* CuPt-ordered Ga2AsP (R3m): r²SCAN shifted to the HSE06 gap RI at 589 nm (polarization ⊥ c) 3.55, index of refraction along c at a wavelength of 589 nm 3.53
* La₅Ru₂Ag₂ (Cmce, no. 64): r2SCAN La 5d partial density of states at the Fermi level per eV per La atom 0.66, La 4f partial density of states at the Fermi level per eV per La atom 0.062, Ru 4d partial density of states at the Fermi level per eV per Ru atom 0.21, Ag 4d partial density of states at the Fermi level per eV per Ag atom 0.028
* Y₂Pt₄Zn₃Al (P4̄m2, no. 115): r2SCAN electronic density of states at the Fermi level N(EF) 0.46 per eV per atom
* K₂Co₃S₄ (Fmmm, no. 69): r2SCAN mean K Bader volume 20.8 Å^3, mean Co Bader volume 13.4 Å^3, mean S Bader volume 25.7 Å^3
* LiZnNiF6 (P42nm): r²SCAN+U mean Li Bader volume 2.9 Å^3, mean Zn Bader volume 8.4 Å^3, mean Ni Bader volume 7.1 Å^3, mean F Bader volume 12.6 Å^3
* La₂Mg₄PtAu (Amm2, no. 38): r2SCAN bulk resistivity times mean free path along the axis where the product is largest 32.0 ×10⁻¹⁶ Ω m²
* La₄BiTe₃ (I4/mmm, no. 139): r²SCAN+rVV10 occupied Bi 6p band center relative to the Fermi level -2.49 eV, per-atom electron population of the occupied Te(5s) states 1.6, occupied Te 5s band center relative to the Fermi level -12.24 eV, per-atom electron population of the occupied Te(5p) states 4.4, occupied Te 5p band center relative to the Fermi level -4.00 eV
* K₂Cd₂OSe₂ (C2/m, no. 12): r²SCAN+rVV10 per-atom electron population of the occupied K(3p) states 6.0, DOS-weighted average of E − E_VBM over occupied K 3p states -13.03 eV, per-atom electron population of the occupied Cd(4d) states 10, DOS-weighted average of E − E_VBM over occupied Cd 4d states -7.58 eV, per-atom electron population of the occupied O(2p) states 5.4, DOS-weighted average of E − E_VBM over occupied O 2p states -1.24 eV
* Sr₃Pt₂Ga₃ (Cmcm, no. 63): r2SCAN electronic density of states at the Fermi level N(EF) 0.51 per eV per atom
* KCu4(PO4)3 (P-1): HSE06 computed band-gap energy 3.75 eV
* Y₆Sb₂PTe₃ (C2/m, no. 12): r²SCAN+rVV10 occupied P 3p band center relative to the Fermi level -3.46 eV, per-atom electron population of the occupied Te(5s) states 1.6, occupied Te 5s band center relative to the Fermi level -12.47 eV, per-atom electron population of the occupied Te(5p) states 4.6, occupied Te 5p band center relative to the Fermi level -4.11 eV
* SrCrIn5 (P4/mmm): r2SCAN plasma frequency ωp 4.82 eV, root mean square (RMS) electron velocity on the Fermi surface 7.61 ×10⁵ m/s, ρλ 17.4 ×10⁻¹⁶ Ω m², plasma frequency along the direction where it is lowest 4.64 eV, largest principal value of ωp 5.15 eV, resistivity–mean free path product along the best axis 16.0 ×10⁻¹⁶ Ω m²